Simulation summary

formula & system & theory & remark & result \\
\hline
aqueous conversion of Si(NH₂)₃(NHSiH₃) and H₃PO₄ into SiH₃(NH₂) and Si(NH₂)₃(OP(O)(OH)₂) & un-ionized molecules at 1 M in pure water, without explicit solvation & PBE0-D3(BJ)/SMD//B3LYP-D4 & checked against only a few measurements & reaction free energy at 25 °C -76.4 kJ mol⁻¹ \\
aqueous conversion of SiF₂(NH₂)₂ and H₃PO₄ into NH₃ and SiF₂(NH₂)(OP(O)(OH)₂) & un-ionized molecules at 1 M in pure water, without explicit solvation & ωB97M-V/SMD//B3LYP-D4 & checked against only a few measurements & reaction free energy at 25 °C -24.5 kJ mol⁻¹; electronic energy of reaction -29.8 kJ mol⁻¹ \\
the aqueous reaction CH3C(O)OOH + H13FSi9 (SMILES F[Si]12[SiH2][SiH]3[SiH2][SiH]([SiH2][SiH]1[SiH2]3)[SiH2]2) → CH3COOH + H13FOSi9 (SMILES F[Si]12O[SiH]3[SiH2][SiH]([SiH2][SiH]([SiH2]3)[SiH2]1)[SiH2]2) & undissociated molecules at 1 mol/L in pure water, no explicit solvent & r²SCAN-D4/SMD//B3LYP-D4 & checked against only a few measurements & reaction free energy at 25 °C -490.9 kJ mol⁻¹ \\
aqueous reaction H2O2 + H15FOSi10 (SMILES O[Si]1(F)[SiH]2[SiH2][SiH]3[SiH2][SiH]([SiH2]2)[SiH2][SiH]1[SiH2]3) → H2O + H15FO2Si10 (SMILES O[Si]1(F)O[SiH]2[SiH2][SiH]3[SiH2][SiH]([SiH2]2)[SiH2][SiH]1[SiH2]3) & un-ionized molecules at 1 M in pure water, without explicit solvation & LC-ωPBE-D3(BJ)/SMD//B3LYP-D4 & checked against only a few measurements & reaction free energy at 25 °C -505.8 kJ mol⁻¹ \\
the aqueous reaction HF + Zr(OH)3(OSi(OH)3) → Si(OH)4 + ZrF(OH)3 & undissociated molecules at 1 mol/L in pure water, no explicit solvent & LC-ωPBE-D3(BJ)/SMD//B3LYP-D4 & checked against only a few measurements; the continuum hydrates HF too weakly & reaction free energy at 25 °C -43.2 kJ mol⁻¹ \\
reaction H₃PO₄ + SiH₂(SiH₃)₂ → P(O)(OH)₂(OSiH₂SiH₃) + SiH₄ in aqueous solution & un-ionized molecules at 1 M in pure water, without explicit solvation & LC-ωPBE-D3(BJ)/SMD//B3LYP-D4 & checked against only a few measurements & reaction free energy at 25 °C -59.5 kJ mol⁻¹ \\
reaction HOCl + SiH(SiH₃)₃ → HCl + SiH(SiH₃)₂(OSiH₃) in aqueous solution & un-ionized molecules at 1 M in pure water, without explicit solvation & PBE0-D3(BJ)/SMD//B3LYP-D4 & checked against only a few measurements & reaction free energy at 25 °C -368.1 kJ mol⁻¹ \\
reaction H₂O + Si₂H₆ → SiH₂(OH)(SiH₃) + H₂ in aqueous solution & un-ionized molecules at 1 M in pure water, without explicit solvation & LC-ωPBE-D3(BJ)/SMD//B3LYP-D4 & checked against only a few measurements & reaction free energy at 25 °C -44.6 kJ mol⁻¹ \\
the aqueous reaction H2O + SiF(OH)(SiH3)2 → SiF(OH)2(SiH3) + SiH4 & undissociated molecules at 1 mol/L in pure water, no explicit solvent & PBE0-D3(BJ)/SMD//B3LYP-D4 & checked against only a few measurements & reaction free energy at 25 °C -108.7 kJ mol⁻¹ \\
the aqueous reaction SiHF2(GeH3) + H2O2 → H2O + SiF2(OH)(GeH3) & undissociated molecules at 1 mol/L in pure water, no explicit solvent & LC-ωPBE-D3(BJ)/SMD//B3LYP-D4 & checked against only a few measurements & reaction free energy at 25 °C -452.8 kJ mol⁻¹ \\
solution-phase reaction H₂O₂ + Sc(OH)₂(NHSc(OH)₂(H₂O))(H₂O) → Sc(OH)₂(OOH)(H₂O) + Sc(OH)₂(NH₂)(H₂O) (H2O solvent) & un-ionized molecules at 1 M in pure water, without explicit solvation & PBE0-D3(BJ)/SMD//B3LYP-D4 & checked against only a few measurements & reaction free energy at 25 °C -52.5 kJ mol⁻¹ \\
reaction NH₂OH + Ge(OH)₃(OSiH₃) → Ge(OH)₃(ONH₂) + SiH₃(OH) in aqueous solution & un-ionized molecules at 1 M in pure water, without explicit solvation & ωB97M-V/SMD//B3LYP-D4 & checked against only a few measurements & reaction free energy at 25 °C 14.2 kJ mol⁻¹; electronic energy of reaction 15.8 kJ mol⁻¹ \\
reaction SiHF(GeH₃)₂ + H₂O → SiHF(OH)(GeH₃) + GeH₄ in aqueous solution & un-ionized molecules at 1 M in pure water, without explicit solvation & r²SCAN-D4/SMD//B3LYP-D4 & checked against only a few measurements & reaction free energy at 25 °C -93.3 kJ mol⁻¹ \\
reaction H₂O + SiH₃(GeH₃) → GeH₃(OH) + SiH₄ in aqueous solution & un-ionized molecules at 1 M in pure water, without explicit solvation & PBE0-D3(BJ)/SMD//B3LYP-D4 & checked against only a few measurements & reaction free energy at 25 °C 3.7 kJ mol⁻¹ \\
aqueous reaction H3PO4 + Hf(NH2)3(NHHf(NH2)3) → Hf(NH2)4 + P(O)(OH)2(OHf(NH2)3) & un-ionized molecules at 1 M in pure water, without explicit solvation & PBE0-D3(BJ)/SMD//B3LYP-D4 & checked against only a few measurements & reaction free energy at 25 °C -143.9 kJ mol⁻¹ \\
reaction CH₃C(O)OOH + SiH₂F(SiH₃) → CH₃COOH + SiH₂F(OSiH₃) in aqueous solution & un-ionized molecules at 1 M in pure water, without explicit solvation & DLPNO-CCSD(T)/CBS//B3LYP-D4 plus ωB97M-V/SMD solvation & checked against only a few measurements & reaction free energy at 25 °C -546.9 kJ mol⁻¹ \\
reaction SiF(SiH₃)₃ + H₂O → SiF(OH)(SiH₃)₂ + SiH₄ in aqueous solution & un-ionized molecules at 1 M in pure water, without explicit solvation & LC-ωPBE-D3(BJ)/SMD//B3LYP-D4 & checked against only a few measurements & reaction free energy at 25 °C -87.3 kJ mol⁻¹ \\
reaction HF + Sn(OH)₂(CH₃)(OSn(OH)₃) → Sn(OH)₃(CH₃) + SnF(OH)₃ in aqueous solution & un-ionized molecules at 1 M in pure water, without explicit solvation & ωB97M-V/C-PCM//B3LYP-D4 & checked against only a few measurements & reaction free energy at 25 °C -22.8 kJ mol⁻¹ \\
reaction H₂O₂ + GeH₂(GeH₃)₂ → GeH₂(OOH)(GeH₃) + GeH₄ in aqueous solution & un-ionized molecules at 1 M in pure water, without explicit solvation & LC-ωPBE-D3(BJ)/SMD//B3LYP-D4 & checked against only a few measurements & reaction free energy at 25 °C 20.9 kJ mol⁻¹ \\
reaction CH₃C(O)OOH + Si(OH)₃(CH₃) → CH₃COOH + Si(OH)₃(OCH₃) in aqueous solution & un-ionized molecules at 1 M in pure water, without explicit solvation & r²SCAN-D4/SMD//B3LYP-D4 & checked against only a few measurements & reaction free energy at 25 °C -316.9 kJ mol⁻¹ \\
reaction CH₃C(O)OOH + SiH(GeH₃)₂(SiH₃) → CH₃COOH + SiH(GeH₃)(SiH₃)(OGeH₃) in aqueous solution & un-ionized molecules at 1 M in pure water, without explicit solvation & LC-ωPBE-D3(BJ)/SMD//B3LYP-D4 & checked against only a few measurements & reaction free energy at 25 °C -404.3 kJ mol⁻¹ \\
reaction H₂O + Si(OH)₃(OIn(OH)₂(H₂O)) → Si(OH)₄ + In(OH)₃(H₂O) in aqueous solution & un-ionized molecules at 1 M in pure water, without explicit solvation & DLPNO-CCSD(T)/CBS//B3LYP-D4 plus ωB97M-V/SMD solvation & checked against only a few measurements & reaction free energy at 25 °C 13.0 kJ mol⁻¹ \\
reaction Br₂ + Ga(OH)₂(SbH₂)(H₂O) → SbH₂Br + GaBr(OH)₂(H₂O) in aqueous solution & un-ionized molecules at 1 M in pure water, without explicit solvation & DLPNO-CCSD(T)/CBS//B3LYP-D4 plus ωB97M-V/SMD solvation & checked against only a few measurements & reaction free energy at 25 °C -254.2 kJ mol⁻¹ \\
reaction H₂O₂ + Ge(GeH₃)₄ → H₂O + Ge(GeH₃)₃(OGeH₃) in aqueous solution & un-ionized molecules at 1 M in pure water, without explicit solvation & r²SCAN-D4/SMD//B3LYP-D4 & checked against only a few measurements & reaction free energy at 25 °C -323.1 kJ mol⁻¹ \\